Calculated properties

Compound & Space group & Case & Functional & Remark & Result \\
\hline
Mg2ZnO3 & I4/mmm & +0.8% uniaxial strain along [001] & AM05 & - & strain energy Es 0.414 meV/atom; tension-positive uniaxial stress 1.720 GPa \\
ZrNbRe2 & P4/mmm, #123 & - & HSEsol & - & density of states within about 0.2 eV of the Fermi energy 0.471 states/eV per atom; average Fermi velocity 6.334 10⁵ m/s \\
NbPtSi & P63mc, #186 & same cell size and shape as HfPtSi & HSE06 & - & computed band gap 0.00 eV \\
AuPSe4 & P-1, #2 & - & optB88-vdW & - & conduction-band effective mass 0.60 mₑ \\
Li5NCl2 & Immm, #71 & same cell size and shape as Li5NBr2 & HSE06 & - & computed band gap 3.19 eV \\
V2MoCr & Fm-3m, #225 & -0.75% axial strain in the [110] direction & PBEsol & without LO-TO splitting & highest phonon wavenumber at q = 0 (without LO–TO splitting) 309 cm-1 \\
ordered In0.5Al0.5Ge & P4/mmm, #123 & - & r2SCAN-L & - & V/N 20.7 Å3/atom \\
Mg2Hg2S2SeTe & Cm, #8 & - & SG4 & - & K0 48 GPa \\
Li2BiSbS4 & P2/m, #10 & - & PBEsol & doubtful & average electronic part of the relative permittivity 10.75; mean long-wavelength refractive index 3.279 \\
Ba2IrCu & Amm2 & - & r2SCAN & - & ΔEf -0.13 eV atom⁻¹ \\
Cs4Cu2AuAg & Pmm2 & - & AM05 & doubtful: it relaxed to a cell whose proportions differ from the given one's by over 8% & E_mix (ref. Cs4Au3Ag and Cs4Cu3Ag, both Pmm2) -9.502 meV/atom \\
In2SnI4 & C2/m, #12 & pressure: 2 GPa & PBEsol & doubtful: the gap is so narrow that the bands may be crossed or inverted & computed band gap 0.02 eV \\